Computed values

## the gas-phase dissociative ionization e⁻ + EtCOMe → CH3CH2C(O)CH2⁺ (rearranged) + H + 2 e⁻, parent molecule: 2-butanone
r²SCAN-D4//ωB97X-D3(BJ) results
thermochemical threshold at 0 K: 10.69 eV

## amorphous In-Ga-Zn-O (In:Ga:Zn = 5:1:3), O atom (neighbours Zn at 2.08 Å (which has 4 O), In at 2.14 Å (5 O), In at 2.15 Å (5 O), In at 2.28 Å (6 O); 2.69 Å from the defect) at an O vacancy (charge 0; the missing O was bonded to 2 In and 2 Zn; nearest metals In at 1.4 Å, Zn at 1.8 Å, Zn at 2.6 Å, In at 2.6 Å and Zn at 3.1 Å)
LAK with a full core hole on r²SCAN geometries results
remark: such values missed their lab check; a learned potential made the glass
ΔE_onset (O K-edge XAS, relative to the same atom without the defect): -0.18 eV
ΔE_centroid (O K-edge XAS, relative to the same atom without the defect): -0.15 eV

## polar orthorhombic (Pca21) HfO2 with Sc on 3.12% of the cation sites and F on 1.56% of the anion sites, stress-free, one quasi-random Hf31ScO63F cell
r²SCAN+rVV10 results
remark: not checked against measurements
bulk modulus (Voigt–Reuss–Hill average): 227 GPa
G_VRH: 120 GPa

## first transition state for H3PO4-assisted hydrolysis of the Si–N bond in Si(CH3)(NH2)2-NHSiH3 (SiCN cluster model) in aqueous solution, 3 further explicit waters, etchant at 1 mol/L, associative path; at this point: Si-O forms
B3LYP-D4/C-PCM results
r(Si–N_leaving): 1.733 Å
imaginary frequency magnitude: 75 cm^-1
Si···O distance for the bond being formed: 2.734 Å
∠(forming bond, bond to LG): 73 degrees

## Ti(N(CH3)2)2(HCl)(NH2) adsorbed on N/Ti-terminated TiN(100)
r²SCAN+rVV10//rev-vdW-DF2 results
remark: the same calculation in rev-vdW-DF2 missed its lab check; some starts fell apart, so it may be short-lived
formation energy relative to Ti(s), CH4(g), NH3(g), HCl(g) and H2(g): -0.04 eV

## reaction Ta((CH3)3CN)(N(CH3)2)3* + H* → Ta((CH3)3CN)(N(CH3)2)2* + HN(CH3)2* on Al-terminated Al3Ta(110)
rev-vdW-DF2 results
transition-state Ta–N bond length for the bond being broken: 3.77 Å
length of the forming N-H bond in the transition state: 1.53 Å
magnitude of the TS imaginary frequency with the slab atoms held fixed: 1072 cm^-1
zero-point energy contribution to the forward activation barrier: -0.11 eV

## anatase-type TiO2 with a clean exposed (101) plane, ordered monolayer of the thiol C2H6S (R-SH → RS* + H*, R = ethyl, H* on a surface anion), molecules packed at 5.17 per nm², 2 to a cell
optB88-vdW on rev-vdW-DF2 geometries results
remark: this kind of calculation missed its lab check; such changes were mostly too negative; protons moved, so the layer isn't quite the equation's product
ΔΦ (vacuum level shift, no band bending): -1.38 eV

## alpha-Al2O3 (space group R-3c), C on O's site next to Cl on O's site, charge +1, atom: Al with 3 O at 1.74 to 1.80 Å, 1 C at 2.03 Å and 1 Cl at 2.16 Å, 2.0 Å from the defect
HSE06 ΔSCF on r²SCAN geometries results
remark: such values missed their lab check, which had only other elements
EB(Al 2p) − EB(Al 2p, perfect crystal): 0.04 eV

## β-Si3N4, H on the N site (H_N), H relaxed away from the 2c N site (site on the triad axis), neutral charge state, 1E20 defects/cc, mean over directions
PBEsol (partly with r²SCAN force constants) + T-matrix and Boltzmann transport results
remark: the same calculation in r2SCAN missed its lab check; this method makes the pure crystal's conductivity far too high; rough, as an atom is too loosely held to be harmonic
lattice thermal conductivity at 300 K with defect scattering from the mass difference only: 153 W m⁻¹ K⁻¹
lattice thermal conductivity at 300 K with defect scattering from force-constant changes only: 65.4 W m⁻¹ K⁻¹

## the gas-phase dissociative electron attachment e⁻ + FSO3H → SO2F⁻ + OH, parent molecule: fluorosulfonic acid
PBE0-D3(BJ)//ωB97X-D3(BJ) results
remark: not checked against measurements
thermochemical threshold at 0 K: 0.11 eV

## OH-terminated amorphous SiO2 (4.1 OH nm⁻²), reaction [C6H4N3]* + Ru(EtCp)2 → EtCp* + [C6H4N3]Ru(EtCp) (Ru(EtCp)2 = bis(ethylcyclopentadienyl)ruthenium) at a full inhibitor layer of benzotriazole (bound by benzotriazole + OH* → C6H4N3* + H2O; 2.1 per nm²), 1.45 nm² periodic slab model
ωB97M-V//r²SCAN+rVV10 results
remark: not checked against measurements; one patch of a glass that a learned potential made; the slab has a lower form
overall energy change of reaction from isolated reactants to isolated products: 2.93 eV

## rs-Al0.67Sc0.33N with 16.7 cation% B, no applied stress, one SQS realization with cell contents Al24Sc16B8N48
PBEsol results
remark: the same calculation in HSE06 missed its lab check
calculated energy gap (counting any defect levels): 1.55 eV